DFT results

[DFT-LDA] AgAuNi6 [P4/mmm, no. 123]: near-Fermi-level density of states (DOS, window half-width ≈ 0.2 eV) = 1.642 states/eV per atom, electron spin polarization in an energy window around E_F = -72.07 %, maximum local spin moment = 0.513 μB
[r²SCAN] Ni3Rh4 [Cm, no. 8], at 5 GPa: near-Fermi-level density of states (DOS, window half-width ≈ 0.2 eV) = 1.176 states/eV per atom, electron spin polarization in an energy window around E_F = -18.34 %, maximum local spin moment = 0.869 μB
[GGA-PBEsol] Pd4RhSc5 [P4/mmm, no. 123], +2% biaxial strain in the (100) plane, other dimensions held: near-Fermi-level density of states (DOS, window half-width ≈ 0.2 eV) = 0.655 states/eV per atom, half-trace of the in-plane stress tensor (compression negative) = 5.213 GPa
[rVV10] S2V5 [I4/mmm, no. 139]: near-Fermi-level density of states (DOS, window half-width ≈ 0.2 eV) = 0.904 states/eV per atom, isotropic shear modulus μ (Hill approximation) = 31.87 GPa, E_VRH = 85.11 GPa, C11 = 263.5 GPa, C12 = 84.06 GPa, C13 = 30.29 GPa